Calculated properties

| crystal | case | method | remark | initial-state Ga 1s binding-energy shift (relative to its element's mean in the defect-free film) [eV] | initial-state Ga 1s binding-energy shift (relative to the same atom without the defect) [eV] |
|---|---|---|---|---|---|
| amorphous InGaZnO4 quenched at 270 K/ps | Ga atom (bonded to 4 O; 3.40 Å from the defect) at an O vacancy (charge +2; the missing O was bonded to 1 In, 1 Ga and 2 Zn; nearest metals Ga at 2.2 Å, In at 2.4 Å, Zn at 2.7 Å, Zn at 2.9 Å and Ga at 3.3 Å) | r2SCAN meta-GGA | not checked against measurements; a learned potential made the glass; without the cell's charged background, about 0.2 eV higher per unit of positive charge; with the core hole its sign may differ | 0.15 | 0.15 |
| Ga2O3 with an amorphous structure | Ga atom (bonded to 5 O; 3.79 Å from the defect) at an O vacancy (charge +2; the missing O was bonded to 3 Ga; nearest metals Ga at 2.2 Å, Ga at 2.4 Å, Ga at 2.7 Å, Ga at 3.4 Å and Ga at 3.5 Å) | r2SCAN meta-GGA | not checked against measurements; a learned potential made the glass; without the cell's charged background, about 0.2 eV higher per unit of positive charge; with the core hole its sign may differ | 0.17 | 0.19 |